Computed values

At the GGA-PBEsol level, a (0001)-oriented ilmenite zinc metastannate surface (d_slab = 9.5 Å) (remark: doubtful: it includes the strain energy of another functional's geometry) shows a specific surface energy of 0.50 J m⁻².
According to GGA-PBEsol, O_C in TiMoC (P3m1) (O doping level: 25%) has a lattice parameter along the a axis of 2.999 angstrom, a cell length c of 4.714 angstrom, an average of the 6 shortest interatomic distances from the doping site of 2.124 angstrom and an atomic volume change ΔΩ/Ω_0 of -0.544 %.